DFT results

## Sc16IrGa6Al9 in Fm-3m, cubic
r2SCAN meta-GGA results
net magnetic moment μ: 0.00 μB/atom

## Ca3Hf2Ge in P21/m
r2SCAN meta-GGA results
remark: the magnetic order is undecided
net magnetic moment μ: 0.02 μB/atom

## NaCu2MnTc4O12 in Immm
r²SCAN+U+rVV10 results
net magnetic moment μ: 0.00 μB/atom

## BaAg3P in I4/mmm, tetragonal
r2SCAN meta-GGA results
net magnetic moment μ: 0.00 μB/atom

## Pt3CTe in P2/m, monoclinic
r²SCAN+rVV10 results
net magnetic moment μ: 0.00 μB/atom

## Cd3SeS2 in P-3m1, trigonal
r²SCAN+rVV10 results
net magnetic moment μ: 0.00 μB/atom

## Y2Ti2Si3 in C2/c, monoclinic
r2SCAN meta-GGA results
net magnetic moment μ: 0.26 μB/atom

## BaVC in P4/nmm, tetragonal
r2SCAN meta-GGA results
remark: the magnetic order is undecided
net magnetic moment μ: 0.01 μB/atom

## CaNb2S6 in P1, triclinic
r2SCAN meta-GGA results
net magnetic moment μ: 0.00 μB/atom

## Mn2Nb8O7 in I4/mmm, tetragonal
r2SCAN meta-GGA results
net magnetic moment μ: 0.00 μB/atom

## Tl2NiGeO5 in P2/m
r²SCAN+U results
remark: the magnetic order is undecided
net magnetic moment μ: 0.00 μB/atom

## Ca2ZrO3 in I4/mmm, tetragonal
r2SCAN meta-GGA results
net magnetic moment μ: 0.00 μB/atom

## SrPrTc2O5N in I222, orthorhombic
r2SCAN meta-GGA results
remark: 4f moments left out
net magnetic moment μ: 0.00 μB/atom

## InAlO in P1, triclinic
r2SCAN meta-GGA results
net magnetic moment μ: 0.00 μB/atom

## HfNb2O5 in P21/c
r2SCAN meta-GGA results
net magnetic moment μ: 0.00 μB/atom

## YCo2NiZn2 in Cmmm
r2SCAN meta-GGA results
net magnetic moment μ: 0.00 μB/atom